Calculated properties

| formula | space group | case | theory | remark | result |
|---|---|---|---|---|---|
| unmodified rhodium (111) | - | ordered monolayer of the phosphonic acid C10H6F17O3P (R-PO(OH)2 → RPO3H* + ½ H2, R = 1H,1H,2H,2H-perfluorodecyl), molecular coverage 3.22 nm⁻², 2 per periodic cell | BEEF-vdW on rev-vdW-DF2 geometries | not checked against measurements | reaction energy per molecule relative to the uncoated surface and gas-phase molecules (negative = favorable) -1.69 eV; substrate workfunction (WF) before SAM deposition 5.37 eV |
| bare Ge(100), with buckled dimers (p(2×2)) | - | C atom (bonded to H, C and N; C-C 1.36 Å, C-N 1.38 Å) of intact adsorbed pyrrole, coverage 0.78 per nm² | PBEsol ΔSCF on r2SCAN+rVV10 geometries | less sure, as electrons probably drifted into a level that the hole pulls down | C 1s BE (vs. E<sub>vac</sub> of the adsorbate-free surface, one-point calibration to experiment) 290.35 eV |
| surface reaction H<sub>2</sub>O<sub>2</sub>(ads) → 2 OH(ads) on Mo(110) with 2.3 EtCp per nm² coadsorbed | - | lateral cell area: 1.75 nm² | optB88-vdW//rev-vdW-DF2 | the same calculation in rev-vdW-DF2 missed its lab check on clean surfaces' barriers; an adsorbed state may be short-lived; no saddle, as the path falls straight to the products | energy of the highest point on the proposed path relative to the adsorbed reactant 0.01 eV |
| OsAl | Pm-3m | gold substitutional on osmium (Au<sub>Os</sub>) | PBEsol on r2SCAN geometries | not checked against measurements | defect formation energy of dissolved Au, chemical potentials fixed by bulk Au and bulk Os -0.38 eV |